Ta₄Au intermetallic in No. 69, (010)-oriented surface, film thickness 9.0 Å | BEEF-vdW (remark: doubtful: it includes the strain energy of another functional's geometry) | surface energy: 2.15 J/m2
AuZn₂Ga intermetallic, (110)-oriented film, roughly 7 Å in thickness, outermost Au sites occupied by Ag | rMS-RPBEl | work function: 4.30 eV
V₅Ir intermetallic in No. 65, (100)-oriented surface, film thickness 6.4 Å | GGA-PBEsol | density of states within about 0.2 eV of the Fermi level: 1.083 states/eV per atom
Zr₃CoRh₂Cu₃Si₆ in No. 22 | GGA-PBEsol | formation energy: -0.76 eV/atom
BaCaC₂O₆ (010) surface in No. 11, film thickness 7.8 Å | HSE | surface energy: 0.74 J/m2
monoclinic Na₃ScF₆ (001) surface, film thickness 4.1 Å | r2SCAN+D3(BJ) | electron affinity: 0.78 eV
Ba₂SeTe (112̄0) surface in No. 166, film thickness 9.5 Å | SevenNet-l3i5 (machine-learned potential) | surface energy: 0.45 J/m2
hafnium chromium silicide (Hf₂CrSi₂) in No. 127 | HSE | volume: 15.9 Å³/atom